First-principles data

TaTiGe in P-62m / HISS / calculated bandgap: 0.0 eV
Li2BaP2 (lithium barium phosphide) in I4/mmm / PBEsol (remark: without LO-TO splitting) / highest optical phonon frequency at Γ: 399 cm-1
ScSeF in C2/m / LDA (remark: without LO-TO splitting) / highest optical phonon frequency at Γ: 406 cm-1
LaAuZnP2 (lanthanum gold zinc phosphide) in P3m1 / LDA / atomic volume: 20 Å3/atom
KMgBiBr6 (potassium magnesium bismuth bromide) in P312 / r2SCAN / E_f: -1.5 eV/atom
La-Pd-Pt-Ag compound LaPd2Pt2Ag in Imm2 / PBEsol / frequency of the lowest Γ-point optical mode (negative values denote imaginary frequencies): 61.68 cm-1
TaNbSi3C5 in P3m1, at 4.5 GPa / r2SCAN / phonon resistivity ρph perpendicular to c at T = 300 K: 124.2 micro-ohm cm / phonon-limited electrical resistivity ρc at 300 K: 620.6 micro-ohm cm / electron-phonon interaction constant lambda: 1.458 / electron mean free path at 300 K: 1.803 nm
La2Ag2SiGa in P3m1 / r2SCAN / E_f: -0.6 eV/atom
SnBiF5 (tin bismuth fluoride) in C2/c / r2SCAN / calculated min. direct gap: 3.595 eV
ZrRhCuSi2 in I-4m2 / PBEsol / intrinsic resistivity at 300 K: 30 micro-ohm cm
Sc2Te in P4/nmm / PBEsol / c33: 74.80 GPa / c44: 46.44 GPa / VRH Poisson's ratio: 0.250 / longitudinal acoustic velocity (polycrystalline average): 4.738 km s⁻¹ / polycrystalline shear wave velocity: 2.735 km s⁻¹ / Debye temperature from elastic wave velocities: 311.4 K
Sr2BaPbS4 (strontium barium lead sulfide) in P2/m / r2SCAN / mass density: 4.674 g/cm^3 / average nearest-neighbor distance ⟨dNN⟩: 3.033 Å / a-axis lattice constant: 7.482 Å / b-axis length: 4.331 Å / length of lattice vector c: 7.530 Å / conventional unit-cell parameter β: 109.4 deg
WMoN2 (tungsten molybdenum nitride) in P3m1 / PET-MAD-S 1.6 (machine-learned potential) / c44: 42.61 GPa / VRH Poisson's ratio: 0.377 / longitudinal acoustic velocity (polycrystalline average): 5.521 km s⁻¹ / polycrystalline shear wave velocity: 2.457 km s⁻¹ / Debye temperature from elastic wave velocities: 362.2 K
6H-ZnS in P63mc, at 1.5 GPa / AM05 / calculated bandgap: 2.3 eV; vs measured: ZnS (6H, P63mc) at ambient pressure: band gap = 3.84 eV
TiMoVCrC2 in P4mm / vdW-DF3-opt1 / atomic volume: 11 Å3/atom
Co2N (cobalt nitride) in Pnnm, under +5.4% shear between [001] and [100] / vdW-DF-C09 (remark: without LO-TO splitting) / highest optical phonon frequency at Γ: 639 cm-1